| compound | case | theory | remark | thermochemical threshold energy at 0 K [eV] |
|---|---|---|---|---|
| gas-phase ion-pair formation e⁻ + PH2Me → PH2⁻ + CH3⁺ + e⁻ | - | ωB97M-V//ωB97X-D3(BJ) | not checked against measurements | 11.57 |
| the gas-phase dissociative electron attachment e⁻ + PdOCl → PdO⁻ + Cl | - | PBE0-D3(BJ)//ωB97X-D3(BJ) | not checked against measurements | 1.57 |
| the gas-phase dissociative electron attachment e⁻ + SbH3 → SbH2⁻ + H | - | ωB97M-V//ωB97X-D3(BJ) | not checked against measurements | 1.46 |
| process HfCl(g) + e⁻ → Hf(g) + Cl⁺(g) + 2e⁻ | - | PBE0-D3(BJ)//ωB97X-D3(BJ) | not checked against measurements; an atom's spin-orbit lowering may be too small | 18.02 |
| Cl⁻ formation from gaseous HfF₂Cl by electron-induced ion-pair dissociation, leaving HfF₂⁺ | - | B2GP-PLYP-D3(BJ)//ωB97X-D3(BJ) | not checked against measurements | 9.27 |
| gas-phase dissociative ionization e⁻ + B(tBu)Cl2 → B(tBu)Cl⁺ + Cl + 2 e⁻ | - | ωB97M-V//ωB97X-D3(BJ) | not checked against measurements | 11.57 |
| gas-phase ion-pair formation e⁻ + AlCl3(py) → AlCl2(py)⁺ + Cl⁻ + e⁻ | py: pyridine | r2SCAN-D4//ωB97X-D3(BJ) | not checked against measurements | 7.28 |
| process CoOI(g) + e⁻ → CoI(g) + O⁺(g) + 2e⁻ | - | r2SCAN-D4//ωB97X-D3(BJ) | not checked against measurements | 18.42 |
| gas-phase electron-impact dissociative ionization e + RuCl₂(CO)₄ → RuCl(CO)₄⁺ + Cl + 2e | - | B2GP-PLYP-D3(BJ)//ωB97X-D3(BJ) | not checked against measurements | 10.73 |
| gas-phase reaction e + WCl₄(OH) → OH⁺ + WCl₄ + 2e | - | PBE0-D3(BJ)//ωB97X-D3(BJ) | not checked against measurements | 16.41 |
| process Si₃Cl₈(g) + e⁻ → SiCl₃SiCl₂SiCl₂(g) + Cl⁺(g) + 2e⁻ | parent molecule: octachlorotrisilane | PBE0-D3(BJ)//ωB97X-D3(BJ) | not checked against measurements | 17.42 |
| the gas-phase ion-pair formation e⁻ + GeH(OH)2 → GeH(OH)⁺ + OH⁻ + e⁻ | - | ωB97M-V//ωB97X-D3(BJ) | not checked against measurements | 9.99 |